Computed values

Within PBEsol, the band of the symmetric Ge-H stretch of GeH3 bonded to Si (one mode per cell) at the reacting site after the step GeH4(g) → GeH3* + H* (at an adatom and the nearest rest atom (bare Si and bare Si)) on clean Si(111)-2×2 with adatoms (1.5 nm² cell) (remark: not checked against measurements; the product may have lower forms; rough, from few k-points) is found to have a per-cell infrared absorption intensity summed over x and y in the surface plane of 1.3 km/mol.